Computed values

Task: estimate the DFT (r2SCAN) result for RhCoBaAsP in No. 21 (superlattice with 1/1 periodicity).
Answer: mean distance from As to its 4 nearest neighbours 2.395 Å